Calculated properties

We ran DFT (r2SCAN) on La$_2$NiPtP$_2$ in P$\bar{6}$m2 and found that its resistivity rise at 300 K is 0.36 % per K, its resistivity at 77 K is 7.2 μΩ cm, its resistivity of 8nm wire along best of three axes at 300 K is 50 μΩ cm, its current weighted mean free path at 300 K is 7.1 nm, its Drude lifetime at 300 K is 15 fs and its electronic thermal conductivity by Wiedemann Franz at 300 K is 18 W/(m K). When La$_2$Ru$_3$RhSi$_4$ in P$\bar{4}$m2 is calculated with DFT (r2SCAN), the resistivity rise at 300 K is 0.38 % per K, the resistivity at 77 K is 3.2 μΩ cm, the resistivity of 8nm wire along best of three axes at 300 K is 25 μΩ cm, the current weighted mean free path at 300 K is 8.3 nm, the Drude lifetime at 300 K is 14 fs and the electronic thermal conductivity by Wiedemann Franz at 300 K is 32 W/(m K). We ran DFT (r2SCAN) on Zr2NiAs in P21/m and found that its resistivity rise at 300 K is 0.36 % per K, its resistivity at 77 K is 7.4 μΩ cm, its resistivity of 8nm wire along best of three axes at 300 K is 35 μΩ cm, its current weighted mean free path at 300 K is 4.2 nm, its Drude lifetime at 300 K is 11 fs and its electronic thermal conductivity by Wiedemann Franz at 300 K is 15 W/(m K). We ran DFT (r2SCAN) on Ti2ZnN in P63/mmc and found that its resistivity rise at 300 K is 0.38 % per K, its resistivity at 77 K is 5.3 μΩ cm, its resistivity of 8nm wire along best of three axes at 300 K is 41 μΩ cm, its current weighted mean free path at 300 K is 5.3 nm, its Drude lifetime at 300 K is 11 fs and its electronic thermal conductivity by Wiedemann Franz at 300 K is 21 W/(m K). We ran DFT (r2SCAN) on La3Pd4Si4 in Immm and found that its resistivity rise at 300 K is 0.36 % per K, its resistivity at 77 K is 12 μΩ cm, its resistivity of 8nm wire along best of three axes at 300 K is 67 μΩ cm, its current weighted mean free path at 300 K is 3.0 nm, its Drude lifetime at 300 K is 5.8 fs and its electronic thermal conductivity by Wiedemann Franz at 300 K is 11 W/(m K). When Ba2PtIrN2 in Pmmm is calculated with PBEsol+SOC, the resistivity rise at 300 K is 0.44 % per K, the resistivity at 77 K is 0.90 μΩ cm, the resistivity of 8nm wire along best of three axes at 300 K is 5.8 μΩ cm, the current weighted mean free path at 300 K is 31 nm, the Drude lifetime at 300 K is 43 fs and the electronic thermal conductivity by Wiedemann Franz at 300 K is 120 W/(m K). When Zr$_2$IrSi$_2$ in P4/mbm is calculated with PBEsol+SOC, the resistivity rise at 300 K is 0.38 % per K, the resistivity at 77 K is 11 μΩ cm, the resistivity of 8nm wire along best of three axes at 300 K is 68 μΩ cm, the current weighted mean free path at 300 K is 3.8 nm, the Drude lifetime at 300 K is 12 fs and the electronic thermal conductivity by Wiedemann Franz at 300 K is 9.1 W/(m K). We ran PBEsol+SOC on Ca$_2$IrAl$_3$ in P6$_3$/mmc and found that its resistivity rise at 300 K is 0.38 % per K, its resistivity at 77 K is 5.5 μΩ cm, its resistivity of 8nm wire along best of three axes at 300 K is 65 μΩ cm, its current weighted mean free path at 300 K is 5.3 nm, its Drude lifetime at 300 K is 12 fs and its electronic thermal conductivity by Wiedemann Franz at 300 K is 17 W/(m K).